Formula, System, Theory, Remark, Result
amorphous-phase InGaZnO4, "O atom (of a hydroxyl; neighbours Ga at 1.93 Å (which has 4 O), Ga at 1.95 Å (5 O); H at 0.978 Å; 0.98 Å from the defect) at interstitial H (charge +1; as a hydroxyl; nearest metals Ga at 2.4 Å, Ga at 2.5 Å, Zn at 2.7 Å, Ga at 3.0 Å and Ga at 3.1 Å), 1 eV broadening, energy scale calibrated to ZnO's measured peak", LAK with a full core hole on r2SCAN geometries, such values missed their lab check; a learned potential made the glass, oxygen K-edge XAS onset (0.25 Mb cross-section threshold) 534.47 eV; center of mass of the O K-edge XAS spectrum between 528 and 548 eV 539.14 eV; energy position of peak 1 of 2 in the O K-edge X-ray absorption near-edge structure 536.9 eV; O K-edge XAS peak position (peak 2 of 2) 538.6 eV
amorphous In-Zn oxide (In:Zn = 1:1), "O atom (of a hydroxyl; neighbours Zn at 1.96 Å (which has 5 O), Zn at 2.05 Å (4 O), In at 2.25 Å (5 O); H at 0.976 Å; 0.98 Å from the defect) at interstitial H (charge +1; as a hydroxyl; nearest metals Zn at 2.3 Å, Zn at 2.5 Å, In at 2.7 Å, Zn at 2.7 Å and In at 2.9 Å), 1 eV broadening, energy scale calibrated to ZnO's measured peak", r2SCAN with half a core hole, such values missed their lab check; a learned potential made the glass; includes a lasting rearrangement of the glass, oxygen K-edge XAS onset (0.25 Mb cross-section threshold) 533.95 eV; center of mass of the O K-edge XAS spectrum between 528 and 548 eV 540.01 eV; energy position of peak 1 of 3 in the O K-edge X-ray absorption near-edge structure 539.4 eV; O K-edge XAS peak position (peak 2 of 3) 544.0 eV; energy of the 3rd of 3 peaks in the O K-edge XAS spectrum 547.2 eV
amorphous-phase Ga2O3, "O atom (neighbours Ga at 1.88 Å (which has 4 O), Ga at 1.89 Å (4 O), Ga at 1.95 Å (5 O); 1.97 Å from the defect) at an O vacancy (charge +2; the missing O was bonded to 2 Ga; nearest metals Ga at 2.4 Å, Ga at 2.7 Å, Ga at 3.0 Å, Ga at 3.3 Å and Ga at 3.5 Å), 1 eV broadening, energy scale calibrated to ZnO's measured peak", r2SCAN with half a core hole, such values missed their lab check; a learned potential made the glass, oxygen K-edge XAS onset (0.25 Mb cross-section threshold) 533.03 eV; center of mass of the O K-edge XAS spectrum between 528 and 548 eV 539.41 eV; energy position of peak 1 of 3 in the O K-edge X-ray absorption near-edge structure 534.6 eV; O K-edge XAS peak position (peak 2 of 3) 539.5 eV; energy of the 3rd of 3 peaks in the O K-edge XAS spectrum 543.6 eV
"amorphous mixed oxide of indium, gallium and zinc in the atomic proportions 3:1:2", "O atom (neighbours Zn at 1.96 Å (which has 4 O), Zn at 1.97 Å (4 O), Zn at 1.98 Å (4 O), Zn at 2.01 Å (4 O)), defect-free, quenched sample 3, rearranged to a lower form, 1 eV broadening, energy scale calibrated to ZnO's measured peak", r2SCAN with half a core hole, such values missed their lab check; a learned potential made the glass, oxygen K-edge XAS onset (0.25 Mb cross-section threshold) 532.24 eV; center of mass of the O K-edge XAS spectrum between 528 and 548 eV 538.71 eV; energy position of peak 1 of 2 in the O K-edge X-ray absorption near-edge structure 536.4 eV; O K-edge XAS peak position (peak 2 of 2) 541.0 eV